Calculated properties

compound & symmetry & functional & result \\
\hline
A15 Ta3Au & - & DFT-r2SCAN & mean surface energy of the equilibrium shape 2.46 J/m²; flatness of the equilibrium shape 1; elongation of the equilibrium shape 1; sphericity of the equilibrium shape 0.97; formation energy of a 5 nm particle 0.275 eV per atom \\
Sc2Pt8Si3Bi2 & Cmce & DFT-r2SCAN & formation energy -0.73 eV per atom \\